{"compound": "CrSi2-type NbGe₂", "method": "PET-MAD-S 1.6 (machine-learned potential)", "G_VRH [GPa]": 115.7, "VRH Young's modulus [GPa]": 271.2, "c11 [GPa]": 265.9, "c12 [GPa]": 38.24, "c13 [GPa]": 76.49, "c33 [GPa]": 347.3}
{"compound": "orthorhombic Y₈O₃N₃", "space_group": "C222, No. 21", "method": "MACE-MPA-0 (machine-learned potential)", "G_VRH [GPa]": 74.38, "VRH Young's modulus [GPa]": 183.2, "highest Γ-point phonon frequency of the simulation cell [cm-1]": 442.5, "excess enthalpy over a mechanical mixture of I4/mmm Y₄N₃ and I4/mmm Y₄O₃ [meV atom⁻¹]": -25.26, "Poisson's ratio from the Hill-averaged bulk and shear moduli": 0.232, "isotropic aggregate VP [km/s]": 6.123}
{"compound": "orthorhombic Pd₆Ag₅Bi", "space_group": "Cmmm, No. 65", "method": "PET-OMat-S (machine-learned potential)", "G_VRH [GPa]": 34.61, "VRH Young's modulus [GPa]": 94.42, "Poisson's ratio from the Hill-averaged bulk and shear moduli": 0.364, "isotropic aggregate VP [km/s]": 3.798, "transverse sound velocity vt of the polycrystalline aggregate [km/s]": 1.756, "Debye temperature from elastic constants [K]": 228.6}
{"compound": "tetragonal LaRuIrP₂", "space_group": "P4/nmm, No. 129", "method": "PET-OMAD-S (machine-learned potential)", "G_VRH [GPa]": 65.07, "VRH Young's modulus [GPa]": 171.3, "c11 [GPa]": 249.6, "c12 [GPa]": 148.7, "c13 [GPa]": 98.33, "c33 [GPa]": 221.1}
{"compound": "orthorhombic Ca₂MnO₃", "space_group": "Immm, No. 71", "method": "DFT (PBEsol)", "G_VRH [GPa]": 63.13, "VRH Young's modulus [GPa]": 162.7, "maximum site-projected spin moment [μB]": 4.307, "Poisson's ratio from the Hill-averaged bulk and shear moduli": 0.288, "isotropic aggregate VP [km/s]": 7.236, "transverse sound velocity vt of the polycrystalline aggregate [km/s]": 3.946}
{"compound": "monoclinic Pd₂Ag₅", "space_group": "C2/m, No. 12", "method": "PET-OMat-S (machine-learned potential)", "G_VRH [GPa]": 34.06, "VRH Young's modulus [GPa]": 92.39, "Poisson's ratio from the Hill-averaged bulk and shear moduli": 0.356, "isotropic aggregate VP [km/s]": 3.808, "transverse sound velocity vt of the polycrystalline aggregate [km/s]": 1.799, "Debye temperature from elastic constants [K]": 234.6}
{"compound": "monoclinic Cs₂HOCl", "space_group": "P2₁/m, No. 11", "method": "MACE-MPA-0 (machine-learned potential)", "G_VRH [GPa]": 5.63, "VRH Young's modulus [GPa]": 14.70, "Poisson's ratio from the Hill-averaged bulk and shear moduli": 0.304, "isotropic aggregate VP [km/s]": 2.380, "transverse sound velocity vt of the polycrystalline aggregate [km/s]": 1.262, "Debye temperature from elastic constants [K]": 135.3}
{"compound": "monoclinic Ti₂VNb₂Cr₂", "space_group": "C2/m, No. 12", "method": "MACE-MPA-0 (machine-learned potential)", "G_VRH [GPa]": 27.01, "VRH Young's modulus [GPa]": 76.64, "highest Γ-point phonon frequency of the simulation cell [cm-1]": 253.4, "excess enthalpy over a mechanical mixture of C2/m Ti₃Nb₂Cr₂ and C2/m V₃Nb₂Cr₂ [meV atom⁻¹]": 16.12, "Poisson's ratio from the Hill-averaged bulk and shear moduli": 0.419, "isotropic aggregate VP [km/s]": 5.345}
{"compound": "Fe3Al5", "space_group": "P4/mmm", "method": "PET-OMat-S (machine-learned potential)", "G_VRH [GPa]": 104.3, "VRH Young's modulus [GPa]": 253.8, "c11 [GPa]": 267.6, "c12 [GPa]": 102.2, "c13 [GPa]": 99.20, "c33 [GPa]": 214.8}
{"compound": "tetragonal CaNb₂Ru₃", "space_group": "P4/mmm, No. 123", "method": "SevenNet-l3i5 (machine-learned potential)", "G_VRH [GPa]": 42.45, "VRH Young's modulus [GPa]": 113.9, "c11 [GPa]": 206.9, "c12 [GPa]": 97.14, "c13 [GPa]": 87.69, "c33 [GPa]": 142.3}
{"compound": "monoclinic PtNiCu₆", "space_group": "C2/m, No. 12", "method": "EAM (force field)", "G_VRH [GPa]": 60.66, "VRH Young's modulus [GPa]": 160.1, "Poisson's ratio from the Hill-averaged bulk and shear moduli": 0.320, "isotropic aggregate VP [km/s]": 4.495, "transverse sound velocity vt of the polycrystalline aggregate [km/s]": 2.312, "Debye temperature from elastic constants [K]": 340.4}
{"compound": "In7P2As2Sb3", "space_group": "R3m", "method": "DFT (PBEsol)", "G_VRH [GPa]": 23.27, "VRH Young's modulus [GPa]": 60.57, "c11 [GPa]": 85.20, "c12 [GPa]": 36.15, "c13 [GPa]": 29.94}
{"compound": "tetragonal Rh₃Cu", "space_group": "I4/mmm, No. 139", "method": "PET-OMat-S (machine-learned potential)", "G_VRH [GPa]": 87.49, "VRH Young's modulus [GPa]": 231.6, "c11 [GPa]": 288.8, "c12 [GPa]": 186.5, "c13 [GPa]": 180.0, "c33 [GPa]": 294.8}
{"compound": "V4CoNi4", "space_group": "I4/mmm", "method": "PET-OMat-S (machine-learned potential)", "G_VRH [GPa]": 59.56, "VRH Young's modulus [GPa]": 162.5, "c11 [GPa]": 273.3, "c12 [GPa]": 153.0, "c13 [GPa]": 179.3, "c33 [GPa]": 230.1}
{"compound": "monoclinic Pd₂PtCu₂", "space_group": "Pm, No. 6", "method": "EAM (force field)", "G_VRH [GPa]": 47.51, "VRH Young's modulus [GPa]": 130.6, "highest Γ-point phonon frequency of the simulation cell [cm-1]": 240.1, "excess enthalpy over a mechanical mixture of R-3m Pt₃Cu₂ and R-3m Pd₃Cu₂ [meV atom⁻¹]": 13.47, "Poisson's ratio from the Hill-averaged bulk and shear moduli": 0.374, "isotropic aggregate VP [km/s]": 4.279}
{"compound": "Th2PAsO", "space_group": "P2/m", "method": "SevenNet-l3i5 (machine-learned potential)", "G_VRH [GPa]": 28.82, "VRH Young's modulus [GPa]": 78.19, "highest Γ-point phonon frequency of the simulation cell [cm-1]": 571.9, "Poisson's ratio from the Hill-averaged bulk and shear moduli": 0.357, "isotropic aggregate VP [km/s]": 3.950, "transverse sound velocity vt of the polycrystalline aggregate [km/s]": 1.865}